Within hybrid DFT (HSE06), N replacing O, plus added F, near the interface of an amorphous SiO2 layer on amorphous InGaZnO4 (a-InGaZnO4 side of interface 1, d = 1.3 Å) (remark: one site in one model; a metastable level; the glass itself may hold the carrier; its depth differs with its charge; this method missed its lab check) is found to have an E(-1/-2) − EV, with EV of amorphous InGaZnO4 of 2.46 eV. a vacant O site with 2 neighboring Hf exchanged for 2 Al near the boundary between an amorphous HfO2 film and the underlying amorphous InGaZnO4 (a-HfO2 side of interface 1, d = 0.0 Å) was studied in DFT (r2SCAN) (remark: one site in one model; the glass itself may hold the carrier; the defect moves or rebonds away from this site; includes a wider rearrangement of the stack; involves a charge at which the stack's own anions bond to each other; an unsure charge correction; the same calculation in HSE06 missed its lab check), where its E(+2/0) − EV, with EV of amorphous InGaZnO4 equals 0.19 eV. oxygen vacancy with incorporated nitrogen near the interface between amorphous Al2O3 and the amorphous InGaZnO4 beneath it (a-InGaZnO4 side of interface 2, d = 2.5 Å) was studied in TASK (remark: one site in one model; a metastable level in HSE06; the defect moves or rebonds away from this site; a nearby site is lower; a lower state of another sort isn't counted; includes a wider rearrangement of the stack; an unsure charge correction; the same calculation in HSE06 missed its lab check), where its E(+4/+3) − EV, with EV of amorphous InGaZnO4 equals 1.13 eV.